Formula, System, Method, Remark, Result
V_N near the Al2O3/Al0.25Ga0.75N(0001) interface, "1.5 Å from the Al2O3/Ga-face Al0.25Ga0.75N(0001) interface (interface 1), on the Al0.25Ga0.75N side", r²SCAN, one site in one model; a metastable level in HSE06; the defect moves or rebonds away from this site; includes a wider rearrangement of the stack; an unsure charge correction; the same calculation in HSE06 missed its lab check, thermodynamic charge-state transition energy (+3/+2) from the valence band top of Al0.25Ga0.75N 2.44 eV; thermodynamic charge-state transition energy (+2/+1) from the valence band top of Al0.25Ga0.75N 1.06 eV
N vacancy in the near-interface region of Si3N4 on polar-face Al0.25Ga0.75N, "within Al0.25Ga0.75N at 3.9 Å from interface 1, formed by Si3N4 and the metal-polar (0001) surface of Al0.25Ga0.75N", HISS, one site in one model; a metastable level in HSE06; the same calculation in HSE06 missed its lab check, thermodynamic charge-state transition energy (+3/+2) from the valence band top of Al0.25Ga0.75N 1.10 eV; thermodynamic charge-state transition energy (+2/+1) from the valence band top of Al0.25Ga0.75N 1.02 eV
a Ga vacancy near the interface of SiO2 on the polar faces of Al0.25Ga0.75N, "3.9 Å into the Al0.25Ga0.75N from interface 2, the N face, (000-1), of Al0.25Ga0.75N against SiO2, at a site bonded to 4 N", HISS, one site in one model; the defect moves or rebonds away from this site; not converged with the cell's size; the same calculation in HSE06 missed its lab check, thermodynamic charge-state transition energy (+3/+2) from the valence band top of Al0.25Ga0.75N 1.43 eV